With ωB97X-D3(BJ), we obtain for gaseous SiF3(OPh)⁺ (doublet, cation of: trifluoro(phenoxy)silane) a Hirshfeld spin population on the phenoxo ligand of 0.98.